Calculated properties

formula & symmetry & functional & remark & result \\
\hline
orthorhombic KMgScTe3 & Cmcm & DFT-r2SCAN & - & electronic contribution to the dielectric constant 6.40; minimum optical vibrational frequency 35 cm^-1; highest zone-centre vibrational frequency including the LO shift 304 cm^-1; largest principal refractive index 2.70; largest principal Born effective charge of Sc 4.92 e \\
tetragonal SrAl2O4 & I422 & DFT-r2SCAN & - & theoretical density 3.54 g/cm3; energy above the lowest-energy combination of other phases 241 meV per atom; cohesive energy (E_coh) 5.99 eV per atom \\
trigonal Tb6MgO6Cl8 & P-3m1 & r2SCAN+rVV10 & 4f moments left out & magnetic moment per atom 0.00 Bohr magnetons per atom \\
CaH & P4/nmm & DFT-r2SCAN & - & ρ_ph(300 K) along the best-conducting direction (r2SCAN) 8.40 μΩ-cm \\
orthorhombic Ta6NbAl & Pmn2_1 & DFT-r2SCAN & - & magnetic moment per atom 0.00 Bohr magnetons per atom \\
rhombohedral Li2HfI6 & R-3 & r2SCAN+rVV10 & - & conduction-band effective mass 2.13 m₀ \\
KZn2As2 & I4/mmm & rev-vdW-DF2 & - & volume 23.0 Å^3/atom \\
hexagonal Ni3Sb & P6_3/mmc & DFT-r2SCAN & - & calculated band gap 0.00 eV \\
Pd2PtCd & P4/mmm & DFT-r2SCAN & - & volume 15.9 Å^3/atom \\
cubic TcIrSi2 & Fm-3m & DFT-r2SCAN & - & theoretical density 11.28 g/cm3; energy above the lowest-energy combination of other phases 60 meV per atom; cohesive energy (E_coh) 6.25 eV per atom; Fermi-level density of states 0.14 per eV per atom \\
LiTaN2 & R-3m & DFT-r2SCAN & - & magnetic moment per atom 0.00 Bohr magnetons per atom \\
rhombohedral MoO3 & R3c & DFT-r2SCAN & - & maximum thickness-extensional electromechanical coupling k_t² 65.0 %; piezoelectric charge coefficient d_33 along the direction of its maximum 165.9 pC/N; highest longitudinal piezoelectric stress constant 4.23 C/m²; highest e31,f of a substrate-clamped film 6.71 C/m²; maximum piezoelectric voltage constant g_33 176.5 mV m/N; maximum energy harvesting figure of merit e31,f²/ε 76.9 GPa \\